Calculated properties

## Mg2HfPt3 (P-3m1)
r2SCAN results
Hf 5d PDOS per atom integrated over occupied states: 3.1
occupied Hf 5d band center relative to the Fermi level: -3.64 eV
Pt 5d PDOS per atom integrated over occupied states: 9.2
occupied Pt 5d band center relative to the Fermi level: -3.70 eV